First-principles data

## neutral hydrolysis in water of the Sc–O bond in the Sc silicate cluster model Sc(OH)2(H2O)–OSi(OH)3, hydrolysis in pure water, 3 additional explicit water molecules
r2SCAN-D4/SMD//B3LYP-D4 results
remark: this method missed its lab check; the change with temperature is unreliable; the metal has fewer neighbors than in many solids, so may react far more easily than its film; the metal may hold too few waters; ωB97M-V's barriers on metals are below measured ones; forms with a further bridge, which can be much lower, were left out
common logarithm of the transition-state theory (TST) rate per bond per second in pure water at 80 °C: 5.5
common logarithm of the transition-state theory (TST) rate per bond per second in pure water at 160 °C: 6.6

## molybdenum hemicarbide (Mo2C) (Pbcn, orthorhombic), Mn_i diffusion, cell edges ordered a < c < b
optB86b-vdW on r2SCAN geometries results
magnetic moment of Mn at the transition state: 0 Bohr magnetons

## slab model of the orthorhombic Pca21 HfO2 (111) surface (free-standing, 6 cation layers), polar direction c, 1×2 lateral cell, positive face capped with 2 OH⁻ and negative face with 2 H⁺, 2 Al atoms on the Hf sublattice and 1 vacant O site per 90 Å² cell, dopants confined to the outermost cation layer of the negative-polarity face
r2SCAN+rVV10 results
remark: not checked against measurements; includes a lasting rearrangement of the host; sensitive to the arrangement of H; the k-mesh can miss a band edge
ionisation potential at the positive polar surface: 6.51 eV
E_vac − E_VBM at the negative polar surface: 6.23 eV
EA of the positively polarized surface: 2.08 eV
electron affinity (negative polarization face): 1.81 eV
theoretical band gap Eg (counting any surface states): 4.4 eV

## a-GaZnO (Ga:Zn = 1:2), Ga atom (bonded to 4 O at 1.82 to 1.86 Å) (the lower in coupling of 2 such), defect-free, melt-quenched sample 7
LAK on r2SCAN geometries results
remark: such values missed their lab check; a learned potential made the glass
⁷¹Ga C_Q: 9.0 MHz

## surface decomposition of MoO2I* to MoO2* + I* on the Si termination of Mo5Si3(110)
RPBE//rev-vdW-DF2 results
remark: this method puts whole depositions too far uphill
surface reaction energy ΔE, each adsorbate in its own cell: -0.18 eV

## clean β-Si3N4(0001) surface, surface Si atom (bonded to 3 N, and to C of the adsorbate; 0.2 Å below the adsorbate-free surface's top heavy atom) beside reacted SiMe2(NMe2)2 (split into C6H17N2Si (on N and Si) and H (on N)), adsorption density 0.67 nm⁻²
r2SCAN+rVV10 results
remark: the surface is metastable, as it has a lower form; other products may be lower
shortest Si–N bond length: 1.63 Å
maximum Si–N bond length: 1.88 Å
Si–C(ads) bond length: 1.89 Å

## metallic rhodium (Rh) (Fm-3m, cubic), Al_Rh-N_i pair, supercell of 108 sites, pair distance 3.38 Å, 3 shared host neighbours, N with 6 neighbouring Rh
RPBE on rescaled r2SCAN geometries results
remark: not checked against measurements
pair binding energy (positive when binding is favorable): 0.121 eV

## hydroxylated α-cristobalite SiO2(101) (single silanols, 4.9 OH/nm²), band of the Si-O stretch of O bonded to Mo and Si (mixed with the Mo-O stretch of O bonded to Mo and Si; one mode per cell) at the reacting site after the step O-MoCl4* + H2S → O-MoCl3(SH)* + HCl (earlier: MoCl5 binds at O-H and loses Cl as HCl), supercell cross-section 1.6 nm²
rev-vdW-DF2 results
remark: the product may have lower forms
average bond length for the stretching mode: 1.675 Å

## WCl5 adsorbed on bare TiSi2(001), Strukturbericht type C54, coverage 0.64 per nm², reacted: split into WCl4 (on Si and Ti) and Cl (on Ti), 1 W-Cl bond opened
rev-vdW-DF2 results
remark: not checked against measurements; the thin slab distorts; the surface is metastable, as it has a lower form; other products may be lower
adsorption energy of the reacted state relative to the gas-phase molecule (negative if exothermic): -7.12 eV

## α-aluminum trifluoride (R-3c, rhombohedral), S_F
r2SCAN with HSE06 band edges results
remark: an unsure finite-size correction; the carriers may be the host's own; a charge may not be stable; the host's gap may be too narrow; this method missed its lab check
trap level Et − Ev (3+/4+): 1.00 eV
trap depth Ec − Et (3+/4+): 9.51 eV

## an O vacancy near the interface of amorphous La2O3 on amorphous SiO2, 3.3 Å into the amorphous SiO2 from interface 2, at a site bonded to 2 Si
DFT-r2SCAN results
remark: one site in one model; a nearby site is lower; a lower state of another sort isn't counted; the same calculation in HSE06 missed its lab check
disproportionation energy U_eff for 2 D^q → D^(q+1) + D^(q−1), q = +1: -0.81 eV

## surface decomposition of AlHF* to AlF* + H* on the Al termination of NiAl(100)
rev-vdW-DF2 results
remark: this method missed its lab check
activation energy (Ea) relative to the adsorbed reactant state: 0.38 eV

## a-InZnO (In:Zn = 1:5), metal with a share of the trapped electrons at an O vacancy holding one H (charge -1; with two electrons trapped on metals)
LAK on r2SCAN geometries results
remark: such values missed their lab check, which had only other elements; a learned potential made the glass; most sites may ionize in a larger cell; some sites include a lasting rearrangement of the glass; most sites are probably less stable than at charge +1
10-site mean of the magnitude of C_Q = eQV_zz/h for In-115 where the atom in question is In: 297 MHz
minimum magnitude of the ¹¹⁵In quadrupolar coupling constant C_Q over 10 In sites: 132 MHz
largest absolute ¹¹⁵In quadrupole coupling constant C_Q among 10 sites where the atom is In: 465 MHz
site-to-site variation in the absolute ¹¹⁵In quadrupole coupling constant C_Q (1σ, 10 indium sites): 102 MHz

## a-InZnO (In:Zn = 2:1), O atom (bonded to 2 In and 2 Zn; 3.96 Å from the defect) at an O vacancy (charge +2; the missing O was bonded to 3 In and 1 Zn; nearest metals In at 2.3 Å, Zn at 2.4 Å, In at 2.7 Å, In at 2.8 Å and In at 3.0 Å)
LAK on r2SCAN geometries results
remark: such values missed their lab check; a learned potential made the glass; includes a lasting rearrangement of the glass
C_Q(¹⁷O): -3.72 MHz

## slab model of the orthorhombic Pca21 HfO2 (001) surface (free-standing, 6 cation layers), polar axis ∥ c, 1×2 cell (52 Å²), F⁻ added on the (+) face and O→F substitution on the (−) face, 1 each per cell
one-shot HSE06 on r2SCAN+rVV10 orbitals and geometries results
remark: not checked against measurements; the k-mesh can miss a band edge
EA (bulk band edge, negative polar face): 2.45 eV

## zinc-blende InP (F-43m), Pt on In's site, charge +1, spin 1, about Cs symmetry, nucleus: P with 1 Pt at 2.35 Å and 3 In at 2.59 to 2.63 Å, 2.35 Å from the atom with the most spin, mean of 2 alike
DFT-HSE06 results
remark: the ground state is unsure; the isotropic part lacks core polarization
isotropic hfcc a(³¹P): 81.7 MHz
³¹P anisotropic hyperfine coupling constant b (A∥ = a + 2b): 26.9 MHz